First-principles data

[DFT-LDA] TiNbAlC (space group P-3m1): density of states within about 0.4 eV of the Fermi level = 0.355 states/eV per atom
[r²SCAN] CoAg2Cu3 (space group #164): transverse speed of sound in a polycrystal = 2.143 km/s, elastic Debye temperature = 301.5 K
[r2SCAN+rVV10] FePd3 (space group #166), (11-20) slab, 4.1 Å film: density of states within about 0.2 eV of the Fermi level = 0.731 states/eV per atom, spin polarisation near the Fermi level = -47.95 %, largest spin moment on one atom = 3.374 μB
[GGA-PBEsol] YCu3Al2 (space group #63), neutral antisite Cu on the Al sublattice (Cu_Al), 24-atom cell, from the pure elements: defect formation energy = 0.6 eV
[GGA-PBEsol] ZrPt7Ge2 (space group #139): elastic constant C33 = 269.7 GPa, elastic constant C44 = 79.09 GPa, Poisson's ratio (Hill average) = 0.346, longitudinal speed of sound in a polycrystal = 4.405 km/s, transverse speed of sound in a polycrystal = 2.140 km/s, elastic Debye temperature = 282.8 K
[HISS] Y6CoBr10 (space group #2): largest spin moment on one atom = 1.430 μB
[GGA-PBEsol] Sc5Ag4In (space group P4/mmm), (110) surface, 4.8 Å film: work function = 3.7 eV
[r²SCAN] Y3Co2Ni (space group #123), (110) slab, 4.7 Å film: work function = 2.7 eV
[GGA-PBEsol] Sc6NiZn5 (space group Cmmm), (010) surface, 20.8 Å film: work function = 3.9 eV
[r²SCAN] Ta3V (space group #225), (110) slab, 9.1 Å film: surface energy = 2.5 J/m²
[HSE] ordered BaAg2Sn0.5Ge1.5 (space group #38): volume = 24 Å³ per atom
[PET-MAD-S 1.6 (machine-learned potential)] Ca3Au9Sn2 (space group #12) (remark: doubtful: it relaxed to a cell whose proportions differ from the given one's by over 8%): bulk modulus = 83 GPa